Simulation summary

| Compound | Space group | Case | Functional | Remark | Result |
|---|---|---|---|---|---|
| baddeleyite (ZrO<sub>2</sub>) | - | oxygen-site vacancy paired with titanium substituting for zirconium, charge -1, spin 1/2, on the O site with 3 Zr at a mean 2.09 Å, about C1 symmetry, nucleus: O with 3 Zr at 2.12 to 2.26 Å and 1 Ti at 2.18 Å, 2.18 Å from the atom with the most spin | r2SCAN on HSE06 geometries | the sign means little, as η is near 1 | ¹⁷O NQCC 0.72 MHz |
| monoclinic HfO<sub>2</sub> | P2<sub>1</sub>/c, monoclinic | technetium substituting for hafnium, charge -2, spin 1/2, about C1 symmetry, nucleus: O with 2 Hf at 2.00 to 2.03 Å and 1 Tc at 2.07 Å, 2.07 Å from the atom with the most spin | r2SCAN on HSE06 geometries | - | ¹⁷O NQCC -1.88 MHz; net unpaired spin inside the atomic Voronoi polyhedron 0.031 electrons |
| α-Al2O3 | R-3c | Cl on O's site next to Si on Al's site, charge +1, spin 1/2, about C1 symmetry, nucleus: O with 1 Si at 1.72 Å and 3 Al at 1.89 to 2.15 Å, 1.72 Å from the atom with the most spin | DFT-HSE06 | this charge is never the stable one; the sign means little, as η is near 1 | ¹⁷O NQCC -3.02 MHz; EFG asymmetry parameter η 0.90 |